Simulation summary

r²SCAN+rVV10, harmonic predicts that La2AsI2 [P-3m1] has a lowest wavenumber of the cell-doubling phonons calculated with r2SCAN (negative if imaginary) of 13 cm^-1, a highest optical phonon frequency at the Gamma point calculated with r2SCAN without LO/TO splitting of 184 cm^-1, a frequency of the lowest-lying optic mode at the Brillouin-zone centre (r²SCAN, imaginary taken as negative) of 56 cm^-1, a centre of gravity of the r²SCAN vibrational density of states of 104 cm^-1, a vibrational zero-point energy at the r²SCAN level of 19.3 meV atom⁻¹ and an upper-to-lower edge frequency ratio of the lowest phonon band gap (r2SCAN, 1 if no gap) of 1.